## unsupported 3-cation-layer (111) slab cleaved from ferroelectric o-ZrO2 (Pca21), polar axis c, with 4 × (O replaced by 2 F) on each face per 46 Å² cell
HSE06 on r²SCAN+rVV10 geometries results
remark: not checked against measurements; it may have no barrier to the lower form; only metastable; the k-mesh can miss a band edge
electron affinity (EA) based on the bulk conduction band edge, on the face with positive polarisation charge: 4.64 eV
electron affinity from the bulk CBM at the negative polar surface: 5.22 eV